* C$_8$H$_7$KO$_2$S (#14): r2SCAN+rVV10 intralayer electron effective mass 22 m₀, conduction-band density-of-states effective mass 14 m₀, effective conduction band density of states (300 K) 1.2e+21 cm^-3, splitting between the lowest and second-lowest conduction bands 0.00 eV, m$_h$* 14 m₀, hole mass m$_h$ along the layers 11 m₀
* ScNpBr$_6$ (#12): r2SCAN+rVV10 intralayer electron effective mass 1.1 m₀, conduction-band density-of-states effective mass 1.3 m₀, effective conduction band density of states (300 K) 3.9e+19 cm^-3, energy difference from the first conduction band to the next with the same spin 0.07 eV, energy of the opposite-spin conduction band minimum above the CBM 0.16 eV, m$_h$* 3.8 m₀
* C$_{14}$H$_{12}$F$_2$MgO$_6$ (#14): r2SCAN+rVV10 intralayer electron effective mass 6.7 m₀, conduction-band density-of-states effective mass 7.1 m₀, effective conduction band density of states (300 K) 4.7e+20 cm^-3, splitting between the lowest and second-lowest conduction bands 0.00 eV, m$_h$* 37 m₀, hole mass m$_h$ along the layers 26 m₀
* Fr$_2$LiAlP$_2$ (#72): r2SCAN+rVV10 intralayer electron effective mass 0.24 m₀, conduction-band density-of-states effective mass 0.27 m₀, effective conduction band density of states (300 K) 3.5e+18 cm^-3, splitting between the lowest and second-lowest conduction bands 0.05 eV, m$_h$* 2.6 m₀, hole mass m$_h$ along the layers 1.7 m₀
* Pm2MnCl8 (C2/m): r2SCAN+U+rVV10 intralayer electron effective mass 1.5 m₀, conduction-band density-of-states effective mass 1.6 m₀, effective conduction band density of states (300 K) 5.3e+19 cm^-3, energy difference from the first conduction band to the next with the same spin 0.07 eV, energy of the opposite-spin conduction band minimum above the CBM 0.04 eV, m$_h$* 10 m₀
* NiCo$_2$O$_6$ (#12): r2SCAN+U+rVV10 intralayer electron effective mass 4.5 m₀, conduction-band density-of-states effective mass 9.3 m₀, effective conduction band density of states (300 K) 7.1e+20 cm^-3, energy difference from the first conduction band to the next with the same spin 0.05 eV, m$_h$* 2.3 m₀, hole mass m$_h$ along the layers 2.6 m₀
* CoU2F10·8H2O (P21/c): r2SCAN+U+rVV10 intralayer electron effective mass 12 m₀, conduction-band density-of-states effective mass 13 m₀, effective conduction band density of states (300 K) 1.2e+21 cm^-3, energy difference from the first conduction band to the next with the same spin 0.00 eV, energy of the opposite-spin conduction band minimum above the CBM 0.00 eV, valence-band density-of-states effective mass 28 m₀
* CaSeO$_3$ (#14): r2SCAN+rVV10 intralayer electron effective mass 2.5 m₀, conduction-band density-of-states effective mass 2.8 m₀, effective conduction band density of states (300 K) 1.1e+20 cm^-3, splitting between the lowest and second-lowest conduction bands 0.33 eV, m$_h$* 2.1 m₀, hole mass m$_h$ along the layers 2.8 m₀